r2SCAN on r2SCAN+rVV10 geometries gives a surface Ge atom (bonded to 3 Ge, and to Hf of the adsorbate; 0.2 Å below the adsorbate-free surface's top heavy atom; one of 2 alike) beside intact adsorbed Hf(NMe2)4 on clean Ge(100)-p(2×2) with buckled dimers (at a coverage of 0.78/nm²) a Bader charge on Ge in the ground state of -0.22 e and a QTAIM charge of Ge in the presence of the core hole, including the hole's charge of -0.46 e. r2SCAN predicts that an O atom (of a hydroxyl; neighbours Ga at 1.92 Å (which has 5 O), Ga at 2.17 Å (5 O); H at 0.970 Å; 0.97 Å from the defect) at interstitial H (charge -1; as a hydroxyl; nearest metals Ga at 2.3 Å, Ga at 2.3 Å, Zn at 3.0 Å, Ga at 3.0 Å and Ga at 3.1 Å) in amorphous ternary oxide containing gallium and zinc in a mole ratio of 5 to 1 (remark: not checked against measurements; a learned potential made the glass; the structure isn't a minimum in HSE06; metals trap two of the electrons; without the cell's charged background, about 0.2 eV higher per unit of positive charge; with the core hole its sign may differ) has an O 1s binding energy shift in the initial-state approximation, relative to the O mean in the pristine film of -0.64 eV and an initial-state chemical shift of the O 1s XPS binding energy from the same atom's defect-free value of -0.20 eV. B3LYP-D4/C-PCM predicts that the second transition state of HF2⁻-induced Si-Si bond cleavage in the Si cluster model Si(SiH3)(OH)2-SiH3 in aqueous solution (no further explicit waters, etchant at 1 mol/L, associative path; at this point: Si-Si breaks and 2 H transfers) has a length of the Si–Si bond to the leaving group of 3.422 angstrom and a magnitude of the imaginary vibrational frequency of 54 cm-1. PBEsol (partly with r2SCAN force constants) + T-matrix and Boltzmann transport gives interstitial Ni (Ni(i)) in β-Ga2O3 [C2/m, No. 12] (orientation-averaged, defect charge +2, spin moment 2 μB, concentration 1·10²⁰ cm⁻³, neglecting scattering by free electrons and holes) (remark: the same calculation in r2SCAN missed its lab check on dopants that give free carriers; the defect's scattering is probably a little low; leaves out scattering by the defect's spin or reorientation) a phonon thermal conductivity at 300 K including only the defect's force-constant perturbation and not its mass of 12.9 W m-1 K-1. r2SCAN gives an extra nickel atom in organosilicate glass (SiCOH) with one methyl group per three Si (charge state -1, ground-state site in each structural model, averaged over models) (remark: the glass is a bond-switching model) a Bader charge of Ni of 0.18 e and a M_tot of 1 μB. optB86b-vdW on r2SCAN geometries predicts that Si migration by the vacancy mechanism in Ni2Al3 [P-3m1] (on Al's site, paired with a vacancy of Al) (remark: not checked against measurements) has a binding energy of the solute–vacancy pair (positive values mean binding) of 0.13 eV. PBEsol gives the solute Ga on the (111) surface of Cu [Fm-3m] (unreconstructed, with the A step (close-packed, with a square microfacet), on the vicinal (557) surface with terraces 12.4 Å wide, one Ga per 7.6 Å of step, with Ga as an adatom on the terrace, in an fcc hollow) a z − z(unrelaxed terrace) of 1.89 angstrom and a shortest gallium-copper distance of 2.44 angstrom. r2SCAN predicts that the Mn_Ir + C_i defect complex in Ir [Fm-3m, No. 225] (supercell of 108 sites, pair distance 3.37 Å, 3 shared host neighbours, C with 6 neighbouring Ir) has a shortest carbon-iridium distance of 2.03 angstrom. G0W0@ωB97X-D3(BJ)//ωB97X-D3(BJ) predicts that gaseous Al(OH)(Me-amd)2 (name: bis(N,N'-dimethylacetamidinato)(hydroxo)aluminium) (remark: not checked against measurements) has an ionisation energy of occupied level 8, counted from the highest, degenerate levels grouped of 13.5 eV, an ionisation energy of occupied level 9, counted from the highest, degenerate levels grouped of 14.0 eV, an ionisation energy of occupied level 10, counted from the highest, degenerate levels grouped of 14.3 eV, an ionisation energy of occupied level 11, counted from the highest, degenerate levels grouped of 14.6 eV, an ionisation energy of occupied level 12, counted from the highest, degenerate levels grouped of 14.6 eV and an ionisation energy of occupied level 13, counted from the highest, degenerate levels grouped of 14.9 eV. HSE06 predicts that N on Si's site next to Sb on Si's site in diamond cubic Si [Fd-3m] (in its lowest form at each charge) has a relaxation volume in charge state 0 of -11.7 Å3, a formation energy sensitivity to equibiaxial tensile strain in the (001) plane for the defect with charge 0, ∂E_form/∂ε of 90 meV/%, a dE_f/dε for uniaxial stress ∥ [110] (ε > 0 in tension, q = 0, min. over orientations) of -34 meV/% and a rate of change of the formation energy with uniaxial-stress tensile strain along [110], q = 0, highest value over orientations of 119 meV/%. r2SCAN+rVV10//rev-vdW-DF2 predicts that the reaction TiCpCl3* → TiCl3* + (Cp)* on Al-terminated Al3Ti(110) precovered with 7.1 CH3 per nm² (A = 1.4 nm²) (remark: the same calculation in rev-vdW-DF2 missed its lab check on clean surfaces' barriers; an adsorbed state may be short-lived; the layer has a lower arrangement that the search missed; the program warned about an electronic state; the layer rearranges into a lower form than its reference; the search may have missed a lower arrangement of the layer; the layer is metastable; only an estimate, as no saddle converged) has a forward activation barrier from the adsorbed reactant of 3.54 eV. HSE06 on r2SCAN geometries gives a Ga atom (bonded to 4 O at 1.81 to 1.94 Å) (the higher in coupling of 2 such) in amorphous ternary oxide containing gallium and zinc in a mole ratio of 2 to 1 (defect-free, melt-quenched sample 7) (remark: such values missed their lab check; a learned potential made the glass) a NQCC C_Q for Ga-71 of 22.0 MHz. HSE06 gives vacant Al site near the boundary between Al2O3 and Al0.25Ga0.75N(0001) (d = 6.0 Å from interface 1 into Al0.25Ga0.75N, (0001) Ga-face of Al0.25Ga0.75N abutting Al2O3, NN: 4 N) (remark: one site in one model; a metastable level; a broken-symmetry spin state; this method missed its lab check) a defect transition level above the valence band of Al0.25Ga0.75N for charge +1 → 0, without lattice relaxation after the transition of 1.30 eV, a reorganisation energy released in charge state 0 after vertical charge transition from +1 of 0.40 eV, a defect transition level above the valence band of Al0.25Ga0.75N for charge 0 → +1, without lattice relaxation after the transition of 0.52 eV, a reorganisation energy released in charge state +1 after vertical charge transition from 0 of 0.39 eV and a ΔQ = (Σ mi ΔR_i²)^½ between charge states +1 and 0 of 1.5 amu^½ Å. ωB97M-V/SMD//B3LYP-D4 predicts that the aqueous cleavage of the Si-O bond of Si(OH)2F-OSiH3 (a cluster model of SiO2) by F⁻ (6 further explicit waters, etchant at 1 mol/L, associative path) (remark: this method missed its lab check) has a Gibbs free energy barrier at 25 °C (largest rise from the reactants or any preceding minimum) of 62.8 kJ mol⁻¹, a log10 of the pseudo-first-order Eyring rate constant per bond in s⁻¹ at 25 °C and 1 mol/L etchant of 1.8 and a log_10 of the per-bond second-order Eyring rate constant (M⁻¹ s⁻¹) at 25 °C in the dilute limit of 2.9. PBEsol on HSE06 geometries gives the W-vacancy pair (W(Hf)–V(O)) in ordered Hf0.5Zr0.5O2 [Pc, No. 7] (polar orthorhombic phase, Hf and Zr in alternate (001) planes, charge +1, spin 1/2, on the O site with 2 Hf and 2 Zr at a mean 2.19 Å, about C1 symmetry, nucleus: Zr with 7 O at 2.02 to 2.27 Å, 3.44 Å from the atom with the most spin) (remark: hardly checked against measurements for such a metal; the isotropic part lacks core polarization) a ⁹¹Zr dipolar hyperfine term T (A∥ = a_iso + 2T) of -0.59 MHz. DD-PBE0 on HSE06 geometries predicts that the Ga-Zr pair (Ga(Si)–Zr(Si)) in quartz (SiO2) [P3_221, No. 154] (charge 0, spin 1/2, about C1 symmetry, nucleus: Ga with 4 O at 1.75 to 1.93 Å, part of the defect, 1.93 Å from the atom with the most spin) (remark: HSE06, which gave the structure, may spread the hole too far) has a ⁶⁹Ga quadrupole coupling constant of 61.5 MHz and a spin density integrated over the atom's Voronoi cell of -0.009 electrons.